Computed values

| compound | case | method | remark | result |
|---|---|---|---|---|
| CoCp(CO)2 adsorbed on Si-terminated CoSi2(111) precovered with 5.4 CH3 per nm² | 1.49 nm² cell | rev-vdW-DF2 | the surface itself rearranges | longest C-C bond length within the adsorbate 1.52 Å; longest C-O bond length within the adsorbate 1.29 Å |
| zincblende SiC | C vacancy defect adjacent to Si-site P, 3C polytype, charge +2, spin 1/2, about C3v symmetry, nucleus: Si with 4 C at 1.88 to 1.91 Å, 6.27 Å from the atom with the most spin, mean of 3 alike | DFT-HSE06 | the isotropic part lacks core polarization | isotropic ²⁹Si hyperfine coupling a -3.47 MHz; axial ²⁹Si hyperfine coupling b (A∥ = a + 2b) -0.78 MHz |